DFT results

Q: What does r2SCAN meta-GGA give for Mg<sub>2</sub>NaKF<sub>6</sub> in Amm2?
A: The static permittivity is 18.4.